Simulation summary

binding of C2H4O7P2⁴⁻ to [Mn(H2O)6]³⁺ in water to give [Mn(C2H5O7P2)(OH)(H2O)3]⁻ and 2 H2O, ligand, in any protonation state: 1-hydroxyethane-1,1-diphosphonate / r²SCAN-D4/SMD//B3LYP-D4 with no outer waters (remark: the same calculation in ωB97M-V/SMD missed its lab check; the method's mean absolute error on like measurements is 10.1 log units) / log10 of the association constant at 25 °C 62.3
anation of aqueous [Pt(H2O)4]²⁺ by Br⁻ yielding [PtBr(H2O)3]⁺ + H2O / ωB97M-V/SMD//B3LYP-D4 with 12 explicit outer waters (remark: this method missed its lab check; the method's mean absolute error on like measurements is 2.5 log units) / log10 of the association constant at 25 °C 4.1 / standard Gibbs free energy of reaction at 25 °C -23.5 kJ/mol